Calculated properties

When RbNpS2 (P63/mmc) is calculated with r²SCAN+rVV10, the electrons per atom (filled shells, Rb 4p) is 6.0, the band centre from the valence band top (filled shells, Rb 4p) is -12.02 eV, the electrons per atom (filled shells, Np 6d) is 1.9, the electrons per atom (filled shells, Np 5f) is 4.2, the band centre from the valence band top (filled shells, Np 5f) is -0.69 eV and the electrons per atom (filled shells, S 3p) is 4.8. When Na3VCl6 (C2) is calculated with r²SCAN+U+rVV10, the electrons per atom (filled shells, V 3d) is 3.3, the band centre from the valence band top (filled shells, V 3d) is -1.80 eV, the electrons per atom (filled shells, Cl 3p) is 5.6 and the band centre from the valence band top (filled shells, Cl 3p) is -2.17 eV. When Zr4GeN2 (Cmcm) is calculated with r2SCAN, the electrons per atom (filled shells, Zr 4d) is 2.8, the band centre from the Fermi level (filled shells, Zr 4d) is -2.84 eV, the electrons per atom (filled shells, Ge 4s) is 1.3, the band centre from the Fermi level (filled shells, Ge 4s) is -9.44 eV, the electrons per atom (filled shells, Ge 4p) is 3.1 and the band centre from the Fermi level (filled shells, Ge 4p) is -3.19 eV. We ran r²SCAN+rVV10 on monoclinic C14H14Cl2N4O4 (P21/c) and found that its electrons per atom (filled shells, N 2p) is 3.9, its band centre from the valence band top (filled shells, N 2p) is -5.07 eV, its electrons per atom (filled shells, Cl 3p) is 5.1 and its band centre from the valence band top (filled shells, Cl 3p) is -3.63 eV.